Simulation summary

Within hybrid DFT (HSE06), oxygen vacancy (V_O) close to the interface between amorphous Al₂O₃ and amorphous InGa₃Zn₂O₈ (5.0 Å into the amorphous InGa3Zn2O8 from interface 1, at a site bonded to 2 Ga + 2 Zn) (remark: one site in one model; one charge is only metastable; the glass itself may hold the carrier; includes a wider rearrangement of the stack; not converged with the cell's size; a lower structure may be missing; this method missed its lab check) is found to have a +2/+1 CTL referenced to the VBM of amorphous InGa₃Zn₂O₈ of 3.02 eV, a trap level (+2/+1) below E_C of a-InGa₃Zn₂O₈ of -0.16 eV, a +2/+1 CTL referenced to the VBM of amorphous Al₂O₃ of 2.79 eV and a trap level (+2/+1) below E_C of a-Al₂O₃ of 2.65 eV.
Within DFT (r2SCAN), oxygen vacancy (V_O) close to the interface between amorphous HfO₂ and amorphous InGa₃Zn₂O₈ (0.1 Å into the amorphous HfO2 from interface 2) (remark: one site in one model; one charge is only metastable; the defect moves or rebonds away from this site; a lower structure may be missing; the same calculation in HSE06 missed its lab check) is found to have a +2/+1 CTL referenced to the VBM of amorphous InGa₃Zn₂O₈ of 3.52 eV and a +2/0 CTL referenced to the VBM of amorphous InGa₃Zn₂O₈ of 2.63 eV.